We ran r²SCAN+rVV10 on magnesium telluride (R3m, no. 160) and found that its density is 4.38 g cm⁻³, its formation energy with respect to competing phases is 141 meV atom⁻¹ and its energy of cohesion is 3.05 eV per atom. In the lab, MgTe (hexagonal, P63mc) shows a density of 3.86 g/cm³. In the lab, MgTe (phase not stated) shows a cohesive energy of 2.86 eV per atom (heats of formation).

We ran DFT (r2SCAN) on Ba2La2MgIr2O12 (R-3, no. 148) and found that its density is 7.56 g cm⁻³, its formation energy with respect to competing phases is -14 meV atom⁻¹ and its energy of cohesion is 5.67 eV per atom.

When the Hf-Mo-Mn compound HfMo2Mn (P3m1, no. 156) is calculated with DFT (r2SCAN), the max. atomic moment is 3.97 μB, the saturation magnetization is 0.21 T, the spin polarization ratio at the Fermi energy (absolute value) is 5 % and the energy of the lowest non-ferromagnetic order relative to the ferromagnetic state is -99 meV per magnetic atom.

We ran r²SCAN+rVV10 on CuMgCdInSe4 (Pc) and found that its average volume per atom is 25.7 A^3/atom.

We ran DFT (r2SCAN) on FePd2Te2 (P21/m) and found that its modulus of elasticity in shear is 23 GPa and its E-modulus is 61 GPa.

When the (203) surface of hafnium titanium manganese boride HfTi10MnB24 (Cmmm, no. 65) is calculated with DFT (r2SCAN), the γ_surf is 3.26 J/m^2.

We ran DFT (r2SCAN) on the radium bismuth oxide Ra6Bi2O11 (P1, no. 1) and found that its O2 release energy is 3.54 eV per molecule and its mass loss as O2 in the first decomposition step is 1.6 %.

When the scandium iridium aluminum boride Sc2Ir5AlB2 (P4/mbm, no. 127) (compare: mixture) is calculated with DFT (PBEsol), the V_0 (PBEsol) is 13.09 A^3/atom and the PBEsol formation enthalpy ΔH_f at 0 K is -0.930 eV per atom.

We ran DFT (r2SCAN) on PdSc2O4 (I4/mmm) and found that its average volume per atom is 11.6 A^3/atom.

We ran r²SCAN+rVV10 on GeV2S7 (P-3m1, no. 164) and found that its density is 3.65 g cm⁻³, its formation energy with respect to competing phases is 186 meV atom⁻¹, its energy of cohesion is 4.12 eV per atom and its DOS at E_F is 0.33 per eV per atom.

When Cr2Ga3Si (P2) is calculated with DFT (r2SCAN), the net magnetic moment μ is 0.04 Bohr magnetons per atom.

When Y2MgSiO6 (P21/c, no. 14) is calculated with r²SCAN+U, the computed direct gap E_g^dir is 6.35 eV.

We ran r²SCAN+U on the chromium tungsten oxide CrWO4 (Cmmm, no. 65) and found that its max. atomic moment is 2.47 μB, its saturation magnetization is 0.73 T and its energy of the lowest non-ferromagnetic order relative to the ferromagnetic state is 3 meV per magnetic atom.

When the strontium rhodium oxide Sr3RhO5 (Pnma, no. 62) is calculated with DFT (r2SCAN), the density is 5.42 g cm⁻³, the formation energy with respect to competing phases is 137 meV atom⁻¹ and the energy of cohesion is 5.04 eV per atom.

When MoNi2Si2 (I4/mmm) is calculated with DFT (r2SCAN), the heat of formation is -0.26 eV per atom.

We ran DFT (r2SCAN) on Al2Sb3F15 (P31m) and found that its average volume per atom is 19.4 A^3/atom.

When the (121) surface of AgFe2OF5 (Pmma, no. 51) is calculated with r²SCAN+U, the γ_surf is 0.64 J/m^2.

When the francium indium telluride Fr5InTe4 (P-42m, no. 111) is calculated with hybrid DFT (HSE06), the computed E_g is 2.00 eV.

We ran a test of r²SCAN+U's magnetic order (no splitting calculated) on CoMnF6 (P2/c) and found that its mean AM spin splitting at the HSE06 level is 0.000 eV.

When the cobalt aluminum silicide Co8AlSi4 (R-3m, no. 166) is calculated with DFT (PBEsol), the modulus of elasticity in shear is 95 GPa and the E-modulus is 251 GPa.

When MgAl6Nb6O18 (R-3) is calculated with DFT (r2SCAN), the computed direct gap E_g^dir is 1.71 eV.

We ran DFT (PBEsol) on the Sc-Fe-Ru compound Sc8Fe3Ru4 (Pm-3m, no. 221) and found that its net magnetic moment μ is 0.14 Bohr magnetons per atom.

We ran r²SCAN+rVV10 on ZnSnWSe5 (P3m1) and found that its net magnetic moment μ is 0.00 Bohr magnetons per atom.

When Ba2Mn3CuSb3Te (P4/nmm) is calculated with DFT (r2SCAN), the heat of formation is -0.76 eV per atom.

We ran DFT (r2SCAN) on the scandium osmium oxide ScOsO4 (P21/c, no. 14) and found that its bulk modulus B is 221 GPa.

We ran DFT (r2SCAN) on the Ni-Ag compound NiAg3 (P4/nmm, no. 129) and found that its density is 10.18 g cm⁻³, its formation energy with respect to competing phases is 66 meV atom⁻¹, its energy of cohesion is 3.25 eV per atom and its DOS at E_F is 0.50 per eV per atom.

We ran DFT (r2SCAN) on La6O8(O2) (C2/m, no. 12) and found that its average volume per atom is 16.3 A^3/atom.

We ran diffusion Monte Carlo on cohesion (with LDA's fixed nodes, against r²SCAN+rVV10) on SiB2CS2 (P3m1, no. 156) and found that its DMC correction to the cohesive energy is -0.13 eV per atom.

When the palladium selenide Pd7Se2 (P21/c, no. 14) is calculated with DFT (r2SCAN), the heat of formation is -0.17 eV per atom.

When calcium sulfate (P213, no. 198) is calculated with DFT (r2SCAN), the formation energy with respect to competing phases is 125 meV atom⁻¹.

We ran hybrid DFT (HSE06) on YTiNbMo2O12 (Cm) and found that its computed direct gap E_g^dir is 3.89 eV.

When the aluminum phosphide Al9P (Pmm2, no. 25) is calculated with DFT (r2SCAN), the heat of formation is -0.12 eV per atom.